DFT results

TiWMoC2 (R3m), V_C^{×} defect (next to 3 Mo and 3 W), 35 atoms per supercell by DFT (r2SCAN) => density of states N(E) averaged over approximately E_F ± 0.4 eV 0.528 states/eV per atom
In4AsN3 (Pm-3m) by TPSS (remark: doubtful) => density of states N(E) averaged over approximately E_F ± 0.4 eV 0.211 states/eV per atom
K4PCl (R-3m) by PBE+D4 (remark: doubtful) => density of states N(E) averaged over approximately E_F ± 0.4 eV 0.149 states/eV per atom
Zr2As3P (Pm), neutral P vacancy (7-fold site), 24-atom cell by DFT (PBE) => density of states N(E) averaged over approximately E_F ± 0.4 eV 0.317 states/eV per atom
TaNbC2 (R-3m) by DFT (r2SCAN) => density of states N(E) averaged over approximately E_F ± 0.4 eV 0.330 states/eV per atom
InAu2BiSb2 (R3m), V_Sb^{×} defect (10-fold site), 24 atoms per supercell by DFT (PBE) => density of states N(E) averaged over approximately E_F ± 0.4 eV 0.447 states/eV per atom
YPtGa3 (I-4m2), neutral Y-on-Pt antisite, 25-atom cell by DFT (PBEsol) => density of states N(E) averaged over approximately E_F ± 0.4 eV 0.380 states/eV per atom
Pt2Se3Te (P3m1) by rev-vdW-DF2 => density of states N(E) averaged over approximately E_F ± 0.4 eV 0.587 states/eV per atom
Cu2AlSn (P-6m2), V_Al^{×} defect, 32 atoms per supercell by DFT (PBEsol) => density of states N(E) averaged over approximately E_F ± 0.4 eV 0.379 states/eV per atom
ZrSSe (P63mc) by PBE+D3(BJ) (remark: doubtful) => density of states N(E) averaged over approximately E_F ± 0.4 eV 0.252 states/eV per atom
HfTaTe4 (P-3m1), neutral Ta vacancy, 24-atom cell by r2SCAN+rVV10 => density of states N(E) averaged over approximately E_F ± 0.4 eV 0.401 states/eV per atom
rock-salt ZrN (Fm-3m) by optB88-vdW => density of states N(E) averaged over approximately E_F ± 0.4 eV 0.318 states/eV per atom
ScZnSi (P-6m2), Ti_Sc defect, 8.33% Ti substitution by DFT (PBE) => density of states N(E) averaged over approximately E_F ± 0.4 eV 0.419 states/eV per atom
TaWSi4 (C2/m), V_Si^{×} defect (next to 5 Si, 3 Ta and 2 W), 36 atoms per supercell by DFT (r2SCAN) => density of states N(E) averaged over approximately E_F ± 0.4 eV 0.297 states/eV per atom
face-centered cubic palladium by DFT (PBEsol) (remark: doubtful) => density of states N(E) averaged over approximately E_F ± 0.4 eV 1.578 states/eV per atom
ThCu2Si2 (I4/mmm) by r2SCAN+D3(BJ)-ATM => density of states N(E) averaged over approximately E_F ± 0.4 eV 0.263 states/eV per atom